First-principles data

Holes in In2O7Ti2 [C2/m] was studied in HSE06 + SOC, where its S at carrier concentration 1e+18 cm⁻³ and T = 900 K equals 853 uV/K, its S at carrier concentration 1e+19 cm⁻³ and T = 900 K equals 655 uV/K, its S at carrier concentration 1e+20 cm⁻³ and T = 900 K equals 456 uV/K and its S at carrier concentration 1e+21 cm⁻³ and T = 900 K equals 258 uV/K.
MnSe4Te [C2/m] was studied in r2SCAN+rVV10 (remark: without LO-TO splitting), where its highest optical phonon frequency at Γ equals 262 cm^-1.
Within r2SCAN+rVV10, PtP2S6 [R3] (at 300 K) is found to have a frequency ω at which the normalized cumulative κ_L reaches 50% of 50 cm^-1 and a frequency ω at which the normalized cumulative κ_L reaches 90% of 87 cm^-1.
Within r2SCAN + SOC, holes in LaS3Sc [Pnma] is found to have a maximum power factor divided by relaxation time at 300 K of 5.9 ×10¹⁰ W/(m K² s), a maximum power factor divided by relaxation time at 600 K of 18 ×10¹⁰ W/(m K² s) and a maximum power factor divided by relaxation time at 900 K of 28 ×10¹⁰ W/(m K² s).
Within r2SCAN and PBEsol+U, Cu4MnS7Si2 [C2] is found to have a maximum polar LO phonon wavenumber of 551 cm^-1.
Mo2Si4O7(PO4)4 [P-1] was studied in r2SCAN+U, where its calculated band gap equals 2.87 eV.
Li2TaO3 [C2/m] was studied in DFT (r2SCAN), where its Li RMS displacement per axis at 298 K equals 0.148 Å, its Ta RMS displacement per axis at 298 K equals 0.060 Å and its O RMS displacement per axis at 298 K equals 0.078 Å.
Al2GeTe4 [I-4] was studied in HSE06 + SOC, where its σ_a/τ (undoped, 600 K) equals 0.0030 ×10¹⁸ per Ω m s, its σ_a/τ (undoped, 900 K) equals 0.089 ×10¹⁸ per Ω m s, its c-axis electrical conductivity per relaxation time σ/τ of the undoped material at 600 K equals 0.00037 ×10¹⁸ per Ω m s and its c-axis electrical conductivity per relaxation time σ/τ of the undoped material at 900 K equals 0.010 ×10¹⁸ per Ω m s.
ZnNi2IrO6 [R3] (at 600 K) was studied in r2SCAN+U, where its force from third-order IFCs as % of that from second-order IFCs at classical thermal displacements equals 22, its four-phonon percentage of the total scattering rate of heat-carrying phonons equals 19 and its percentage of κ_lat carried by phonon coherences equals 11.
F5MgMn [P-1] was studied in r2SCAN+U and HSE06, where its electronic part of the relative permittivity (ε_el) equals 2.16, its ionic contribution to the dielectric constant equals 3.55, its optical refractive index equals 1.47, its double refraction equals 0.062, its sub-bandgap reflectance equals 0.036 and its electronic contribution to the polarizability equals 5.79 Å³ per formula unit.
Ca2GeB2O7 [P-421m] was studied in DFT (r2SCAN), where its first-neighbor distance r(B–O) equals 1.38 Å, its first-neighbor distance r(Ge–O) equals 1.75 Å and its first-neighbor distance r(Ca–O) equals 2.34 Å.
Electrons in the conduction band of ordered Sc0.125Ga0.875N [Cm] was studied in HSE06 + SOC, where its maximum power factor divided by relaxation time at 300 K equals 1.9 ×10¹⁰ W/(m K² s), its maximum power factor divided by relaxation time at 600 K equals 5.3 ×10¹⁰ W/(m K² s) and its maximum power factor divided by relaxation time at 900 K equals 9.5 ×10¹⁰ W/(m K² s).
sulvanite-type Cu3NbTe4 (calculated at 300 K) was studied in r2SCAN+rVV10, where its force from third-order IFCs as % of that from second-order IFCs at classical thermal displacements equals 19, its four-phonon percentage of the total scattering rate of heat-carrying phonons equals 9 and its percentage of κ_lat carried by phonon coherences equals 1.
Within r2SCAN+U, EuFeTeO6 [P-31c] (at 600 K) is found to have a frequency at which the normalised accumulated lattice thermal conductivity for 100 nm crystallites reaches 50% of 74 cm^-1 and a frequency at which the normalised accumulated lattice thermal conductivity for 100 nm crystallites reaches 90% of 297 cm^-1.
Within DFT (r2SCAN), BiSiF7 [P21] is found to have a largest linear electro-optic coefficient of 2.11 pm/V, a maximum n³r of 7.92 pm/V and a maximum n³r/ε with ε along the applied field of 0.72 pm/V.
CaGe2O10SrTi2 [P21] (calculated at 600 K) was studied in DFT (r2SCAN), where its phononic part of the thermal conductivity equals 2.2 W/(m K), its lattice contribution to thermal conductivity in the isotopically pure limit equals 2.2 W/(m K), its lattice thermal conductivity of a polycrystal with 100 nm grains equals 2.0 W/(m K), its lattice heat diffusivity equals 0.71 mm²/s, its isochoric volumetric heat capacity equals 3.06 MJ/(m³ K) and its heat-capacity-weighted anharmonic linewidth (% of frequency) equals 6.1.